Computed values

vacant O site with NH introduced, near the interface of amorphous HfO2 on amorphous In2O3, 1.0 Å into the amorphous HfO2 from interface 1 / HISS (remark: one site in one model; the passivant doesn't stay bonded at the defect; its depth differs with its charge; the same calculation in HSE06 missed its lab check) / trap energy ET − EV for the +4/+3 transition, with respect to the a-In2O3 valence band 1.77 eV / trap energy ET − EV for the +3/+1 transition, with respect to the a-In2O3 valence band 1.97 eV